Computed values

aqueous-phase rupture of the Si-H bond of the Si model Si(SiH3)(OH)2-H by OH⁻ accompanied by N(CH3)4⁺, 3 additional explicit water molecules, 1 M preassociated etchant, associative pathway
functional: ωB97M-V/C-PCM//B3LYP-D4
remark: this method missed its lab check
reactant-complex free energy at 25 °C, referenced to the free reactants: -24.2 kJ/mol
G(adduct intermediate) − G(separated reactants) at 25 °C: -11.3 kJ/mol
G_rel of the second TS (Si–H bond rupture with H transfer, 25 °C, zero at the isolated reactants): 19.7 kJ/mol
Gibbs free energy of the product complex relative to the separated reactants at 25 °C: -117.3 kJ/mol

Si nitride Si-N bond cleavage by H2PO4⁻ (Si(OH)3-NHSi(OH)3 cluster, aqueous phase), 3 additional explicit water molecules, 1 M etchant, associative mechanism
functional: ωB97M-V/C-PCM//B3LYP-D4
remark: this method missed its lab check
reactant-complex free energy at 25 °C, referenced to the free reactants: -21.3 kJ/mol
free energy of the Si–O bond-forming transition state TS1 relative to the isolated reactants at 25 °C: 44.6 kJ/mol
G(adduct intermediate) − G(separated reactants) at 25 °C: -9.3 kJ/mol
ΔG‡(TS2) with respect to the separated reactants for Si–N bond scission at 25 °C: -4.2 kJ/mol
Gibbs free energy of the product complex relative to the separated reactants at 25 °C: -52.4 kJ/mol

aqueous-phase Si–C bond cleavage by H2O in a Si(OH)3-CH3 cluster model of low-k organosilicate glass, microsolvated by 4 additional waters, in pure water, direct adduct-free channel
functional: PBE0-D3(BJ)/SMD//B3LYP-D4
remark: this method missed its lab check
reactant-complex free energy at 25 °C, referenced to the free reactants: 10.2 kJ/mol
Gibbs energy of the transition state relative to the separated reactants (Si-O forms, Si-C breaks and 2 H transfers, 25 °C): 196.3 kJ/mol
Gibbs free energy of the product complex relative to the separated reactants at 25 °C: -65.9 kJ/mol

aqueous-phase scission of the indium–arsenic bond in In(OH)2(H2O)-AsH2 (a molecular model for InAs) by the OH⁻ ion, cluster-continuum, 1 added explicit waters, etchant at 1 M, hydrolysis path
functional: r2SCAN-D4/SMD//B3LYP-D4
remark: this method missed its lab check; includes the metal's uptake of water; the metal may hold too few waters; with so few waters the separated reactants lie too high, so the etchant seems too reactive
reactant-complex free energy at 25 °C, referenced to the free reactants: -56.2 kJ/mol
Gibbs free energy of the 1st TS referenced to reactants at infinite separation, In–As bond cleavage, T = 25 °C: 48.6 kJ/mol
free energy of the intermediate referenced to the isolated reactants, bond broken with no new group other than water on the metal, T = 25 °C: 41.2 kJ/mol
G_rel of the 2nd TS (H transfer, 25 °C, reference: reactants at infinite separation): 41.9 kJ/mol
Gibbs free energy of the product complex relative to the separated reactants at 25 °C: -5.8 kJ/mol

Ge(SiH3)(OH)F-SiH3 + H2O2 reaction in water (Ge–Si bond oxidation, cluster model of SiGe), microsolvated by 3 additional H2O, c(etchant) = 1 mol/L, oxidation in multiple steps
functional: ωB97M-V/C-PCM//B3LYP-D4
remark: this method missed its lab check
reactant-complex free energy at 25 °C, referenced to the free reactants: 20.7 kJ/mol
Gibbs free energy of the first intermediate (bond intact) relative to the separated reactants at 25 °C: 72.4 kJ/mol
ΔG(INT2) vs. separated reactants (bond broken, site left vacant, 25 °C): 16.3 kJ/mol
Gibbs energy of the third transition state relative to the separated reactants (Ge-O forms, O-O breaks and 3 H transfers, 25 °C): 62.3 kJ/mol
Gibbs free energy of the product complex relative to the separated reactants at 25 °C: -436.8 kJ/mol

aqueous cleavage of the Si-O bond of Si(OSiH3)2(OH)-OH (a cluster model of SiO2) by OH⁻, 3 additional explicit water molecules, 1 M etchant, associative mechanism
functional: r2SCAN-D4/SMD//B3LYP-D4
remark: this method missed its lab check
reactant-complex free energy at 25 °C, referenced to the free reactants: -20.3 kJ/mol
Gibbs energy of activation for TS1 measured from the separated reactants (Si-O formation and H transfer, 25 °C): 38.1 kJ/mol
G(adduct intermediate) − G(separated reactants) at 25 °C: 7.5 kJ/mol
Gibbs free energy of TS2 (Si–O bond cleavage with H transfer) relative to the separated reactants at 25 °C: 34.2 kJ/mol
Gibbs free energy of the product complex relative to the separated reactants at 25 °C: -17.6 kJ/mol

the aqueous cleavage of the Si-Si bond of SiH2(SiH3)-SiH3 (a cluster model of silicon) by HF, 6 further explicit waters, etchant at 1 mol/L, associative path
functional: ωB97M-V/C-PCM//B3LYP-D4
remark: this method missed its lab check
reactant-complex free energy at 25 °C, referenced to the free reactants: 38.2 kJ/mol
ΔG(separated reactants → TS1) for Si-F formation with 2 H transfers at 25 °C: 99.6 kJ/mol
G(adduct intermediate) − G(separated reactants) at 25 °C: 89.7 kJ/mol
ΔG‡ measured from the separated reactants at 25 °C (TS2: Si–Si scission and H transfer): 113.6 kJ/mol
Gibbs free energy of the product complex relative to the separated reactants at 25 °C: -46.8 kJ/mol

aqueous cleavage of the Si-O bond of Si(OSi(OH)3)F2-OSi(OH)3 (a cluster model of SiO2) by HF2⁻, 3 additional explicit water molecules, 1 M etchant, associative mechanism
functional: PBE0-D3(BJ)/SMD//B3LYP-D4
remark: this method missed its lab check
reactant-complex free energy at 25 °C, referenced to the free reactants: -14.4 kJ/mol
free energy of the Si–F bond-forming transition state TS1 relative to the isolated reactants at 25 °C: 14.3 kJ/mol
Gibbs free energy of the first intermediate (adduct) relative to the separated reactants at 25 °C: -5.7 kJ/mol
free energy of the Si–F bond-forming/H-transfer transition state TS2 at 25 °C relative to the reactants at infinite separation: 22.6 kJ/mol
Gibbs free energy of the second intermediate (adduct) relative to the separated reactants at 25 °C: 2.8 kJ/mol
free energy of adduct intermediate IM3 with respect to the isolated reactants at 25 °C: -5.1 kJ/mol

aqueous-phase scission of the molybdenum–oxygen bond in MoO2(OH)-OMoO2OH (a molecular model for MoO3) by the HF2⁻ ion, 1 additional explicit water molecule(s), 1 M etchant, pathway starting with coordination of the new group to the metal
functional: PBE0-D3(BJ)/SMD//B3LYP-D4
remark: this method missed its lab check; includes the metal's uptake of water; the metal may hold too few waters; with so few waters the separated reactants lie too high, so the etchant seems too reactive; forms with a further bridge, which can be much lower, were left out
reactant-complex free energy at 25 °C, referenced to the free reactants: -22.0 kJ/mol
Gibbs energy of activation for TS1 measured from the separated reactants (Mo-F formation and H transfer, 25 °C): 0.0 kJ/mol
ΔG of the first intermediate (bond unbroken, new non-aqua ligand on the metal) vs. separated reactants at 25 °C: -27.5 kJ/mol
free energy of the Mo–F bond-forming/H-transfer transition state TS2 at 25 °C relative to the reactants at infinite separation: -17.1 kJ/mol
Gibbs free energy change at 25 °C from the separated reactants to the second intermediate, with the bond intact and a new non-water ligand on the metal center: -34.4 kJ/mol
relative Gibbs energy of TS3 (Mo-O scission and H transfer, 25 °C, separated reactants = 0): -7.9 kJ/mol

rupture of the Si–N linkage of Si(OH)3–NHSi(NH2)3 (a molecular model of silicon nitride) by HF and H3O⁺ acting together in water, 3 additional explicit water molecules, 1 M preassociated etchant, associative pathway
functional: LC-ωPBE-D3(BJ)/SMD//B3LYP-D4
remark: this method missed its lab check
reactant-complex free energy at 25 °C, referenced to the free reactants: -47.2 kJ/mol
free energy of the Si–F bond-forming transition state TS1 relative to the isolated reactants at 25 °C: -24.7 kJ/mol
Gibbs free energy of the first intermediate (adduct) relative to the separated reactants at 25 °C: -33.8 kJ/mol
G_rel of the 2nd TS (H transfer, 25 °C, reference: reactants at infinite separation): -9.8 kJ/mol
Gibbs free energy of the second intermediate (adduct) relative to the separated reactants at 25 °C: -61.3 kJ/mol
free energy of the third transition state (Si-N bond breaking) with respect to the isolated reactants at 25 °C: -50.9 kJ/mol

the aqueous oxidation of the Si-Si bond of SiH(OH)-SiH2 in the ring SiH(OH)(SiH2)5 (a cluster model of amorphous silicon) by H2O2, 3 further explicit waters, etchant at 1 mol/L, multistep oxidation
functional: LC-ωPBE-D3(BJ)/SMD//B3LYP-D4
remark: this method missed its lab check
reactant-complex free energy at 25 °C, referenced to the free reactants: 20.9 kJ/mol
ΔG(separated reactants → TS1) for Si-O formation with 3 H transfers at 25 °C: 93.1 kJ/mol
G(adduct intermediate) − G(separated reactants) at 25 °C: 83.7 kJ/mol
relative free energy ΔG of transition state 2 (2 H transfers accompanying Si–O formation and rupture of Si–Si and O–O) at 25 °C with the separated reactants taken as zero: 106.1 kJ/mol
Gibbs free energy of the product complex relative to the separated reactants at 25 °C: -490.6 kJ/mol

Si–N bond-breaking step in the wet etching of SiCN (modeled by the Si(CH3)2(NH2)-NHSiH3 cluster) by aqueous HF with HCl, 3 additional explicit water molecules, 1 M preassociated etchant, associative pathway
functional: LC-ωPBE-D3(BJ)/SMD//B3LYP-D4
remark: this method missed its lab check
reactant-complex free energy at 25 °C, referenced to the free reactants: -45.9 kJ/mol
ΔG(separated reactants → TS1) for Si-F formation with 3 H transfers at 25 °C: -9.3 kJ/mol
Gibbs free energy of the first intermediate (adduct) relative to the separated reactants at 25 °C: -36.3 kJ/mol
Gibbs free energy of the second intermediate (adduct) relative to the separated reactants at 25 °C: -74.5 kJ/mol
Gibbs free energy of the product complex relative to the separated reactants at 25 °C: -96.6 kJ/mol